formula; space group; case; method; remark; result
RhRuMo₃Nb₃; Pmm2, orthorhombic; -; GGA-PBEsol; -; "DOS within ~0.2 eV of EF 1.012 states/eV per atom; modulus of rigidity (Hill average) 94.41 GPa; Hill-averaged Young's modulus 251.9 GPa; Voigt-Reuss-Hill Poisson ratio ν_VRH 0.334; polycrystalline longitudinal elastic wave velocity vl 6.109 km/s; polycrystalline transverse sound velocity 3.050 km/s"
Ba2CuZnGe2; P-6m2; on the lattice of Ba2CuZnSn2; GGA-PBEsol; -; "DOS within ~0.2 eV of EF 0.726 states/eV per atom; intraband plasma frequency ωp (isotropic average) 2.808 eV; ωp (basal plane) 3.418 eV; mean ρ0 × λ over crystal directions 29.16 10⁻¹⁶ Ω m²; product of resistivity and electron mean free path in the ab plane 20.07 10⁻¹⁶ Ω m²"
β-Sn; -; (100) plane strained biaxially by -0.8%; HSE06 hybrid DFT; -; "DOS within ~0.2 eV of EF 0.410 states/eV per atom; mean Fermi speed 14.44 10⁵ m/s; strain energy 1.271 meV atom⁻¹; mean in-plane stress σ∥ (positive = tensile) -0.848 GPa"
kappa-carbide AlCo₃C; -; -; HSE06 hybrid DFT; -; DOS within ~0.2 eV of EF 0.211 states/eV per atom
Cu₂AgAsSe₄; I4̄2m, tetragonal; -; DFT-LDA; -; DOS within ~0.2 eV of EF 0.169 states/eV per atom
fluorite-type In₂Au; -; (110) plane strained biaxially by -0.5%; DFT-LDA; -; "DOS within ~0.2 eV of EF 0.335 states/eV per atom; mean Fermi speed 11.91 10⁵ m/s; strain energy 0.153 meV atom⁻¹; mean in-plane stress σ∥ (positive = tensile) -0.358 GPa"
CuO; P4₂/mmc, tetragonal; fixed PdO cell; TASK; -; "DOS within ~0.2 eV of EF 0.591 states/eV per atom; mean Fermi speed 2.743 10⁵ m/s"
CuNb₄; Fmmm, orthorhombic; fixed Nb₄Au cell; HSE06 hybrid DFT; -; DOS within ~0.2 eV of EF 0.770 states/eV per atom
CrW₃; Cmmm, orthorhombic; -; r2SCAN+rVV10; -; "DOS within ~0.2 eV of EF 0.497 states/eV per atom; mean Fermi speed 6.261 10⁵ m/s"
PtCoSe₄; P2/m, monoclinic; uniaxial strain ∥ [010]: +3%; rVV10; -; "DOS within ~0.2 eV of EF 0.380 states/eV per atom; strain energy 6.647 meV atom⁻¹; σ_uniaxial (tensile > 0) 3.528 GPa"
MoV₆; R3̄, rhombohedral; (0001) plane strained biaxially by -3%; DFT-LDA; -; DOS within ~0.2 eV of EF 1.389 states/eV per atom
RhTa; Cmcm, orthorhombic; -; GGA-PBEsol; -; "DOS within ~0.2 eV of EF 0.731 states/eV per atom; mean Fermi speed 3.781 10⁵ m/s; intraband plasma frequency ωp (isotropic average) 4.662 eV; mean ρ0 × λ over crystal directions 10.57 10⁻¹⁶ Ω m²; total-energy difference E − E_P4/mmm 41.53 meV atom⁻¹"
GaTi₂; I4/mmm, tetragonal; -; optB86b-vdW; -; "DOS within ~0.2 eV of EF 0.678 states/eV per atom; mean Fermi speed 3.049 10⁵ m/s"
TaTi₂Ge; Fm3̄m, cubic; fixed Ti₂TaSn cell; LAK; -; "DOS within ~0.2 eV of EF 0.817 states/eV per atom; mean Fermi speed 3.098 10⁵ m/s"
PtRh₂DyB; P4/mmm, tetragonal; -; r2SCAN meta-GGA; -; "DOS within ~0.2 eV of EF 0.502 states/eV per atom; spin polarization near the Fermi level -83.91 %; largest local spin magnetic moment μ_spin 4.810 μ_B"
Nb₂TaSiC₄; P3m1, trigonal; P = 4.5 GPa; DFT-LDA; -; DOS within ~0.2 eV of EF 0.440 states/eV per atom
Zn₃Ti₂Hf; P3̄m1, trigonal; -; DFT-LDA; -; DOS within ~0.2 eV of EF 0.396 states/eV per atom
Y2NBi; P4/nmm; -; DFT-LDA; -; DOS within ~0.2 eV of EF 0.106 states/eV per atom
V₃N₂; R3̄c, rhombohedral; -; DFT-LDA; -; DOS within ~0.2 eV of EF 0.730 states/eV per atom
MnTiBaSb₂O; Pmmm, orthorhombic; -; GGA-PBEsol; -; "DOS within ~0.2 eV of EF 0.484 states/eV per atom; spin polarization near the Fermi level 10.12 %; modulus of rigidity (Hill average) 33.58 GPa; Hill-averaged Young's modulus 86.54 GPa; largest local spin magnetic moment μ_spin 3.038 μ_B; Voigt-Reuss-Hill Poisson ratio ν_VRH 0.289"
Cu₃PS₄; P4̄3m, cubic; fixed Cu₃PSe₄ cell; r2SCAN meta-GGA; -; DOS within ~0.2 eV of EF 0.179 states/eV per atom
Pt₃SrSi₂; P6/mmm, hexagonal; -; WC; doubtful; DOS within ~0.2 eV of EF 0.519 states/eV per atom
CuLi₂; P4/mmm, tetragonal; -; GGA-PBEsol; -; "DOS within ~0.2 eV of EF 0.356 states/eV per atom; intraband plasma frequency ωp (isotropic average) 6.867 eV; ωp (basal plane) 7.496 eV; Drude plasma frequency for light polarized along c 5.396 eV; mean ρ0 × λ over crystal directions 9.094 10⁻¹⁶ Ω m²; product of resistivity and electron mean free path in the ab plane 7.871 10⁻¹⁶ Ω m²"
TiNb; I4/mmm; -; SG4; -; DOS within ~0.2 eV of EF 1.777 states/eV per atom